First-principles data

[DFT (PBEsol)] PtPdSi2 (Pmn21, #31): longitudinal speed of sound in a polycrystal = 5.310 km/s, transverse speed of sound in a polycrystal = 2.733 km/s, elastic Debye temperature = 371.8 K
[AM05] ZrNbN2 (P63mc): density of states within about 0.4 eV of the Fermi level = 0.396 states/eV per atom
[r2SCAN meta-GGA] AlGa3PAs3 (P3m1, #156), neutral gallium-site vacancy (next to 3 As and 1 P), 32-atom cell: mean outward shift of the defect site's first shell of neighbours = -0.078 Å, largest shift of a host atom = 0.107 Å
[HSEsol] AlZnCuCa (R3m, #160), neutral aluminum-site vacancy, 32-atom cell: density of states within about 0.4 eV of the Fermi level = 0.353 states/eV per atom
[MS-PBEl] PbSnLa4Ge4 (P4/m, #83): density of states within about 0.4 eV of the Fermi level = 0.445 states/eV per atom, energy of mixing from La2SnGe2 and La2PbGe2 in the P4/mbm structure = -0.506 meV/atom
[HISS+SOC] Pb4S3Se(010) (P21/m, #11), 6.3 Å film: ionization potential = 5.1 eV
[DFT (PBEsol)] Sn2Ir (Fm-3m, #225), magnesium replacing tin, 1 in 16: density of states within about 0.4 eV of the Fermi level = 0.468 states/eV per atom
[r2SCAN meta-GGA] Bi2Mg2NaRb (P4mm, #99), neutral magnesium-site vacancy, 24-atom cell, from the pure elements: formation energy = 2.1 eV
[vdW-DF3-opt2] Ru3Nb2Ti(10-10) (P-3m1, #164), 3.8 Å film: work function = 4.2 eV
[vdW-DF-cx] Ta4WC5 (C2/m), (100) surface, 9.0 Å film: work function = 4.0 eV
[HSE12] HfZr3S8 (R-3m), sheet, 2 layers: theoretical smallest direct gap = 2.151 eV
[DFT-LDA] Cu2Ag (Fd-3m, #227), neutral silver-site vacancy, 24-atom cell, Ag-rich (remark: doubtful: it includes the strain energy of another functional's geometry): formation energy = 1.7 eV